Calculated properties

* AgAu2 (space group Cmcm): PBE cell length a 4.173 Å, cell length b 12.37 Å, c-axis length 4.158 Å, density 15.54 g/cm3, mean NN distance 2.923 Å, shortest Ag nearest-neighbour distance 2.927 Å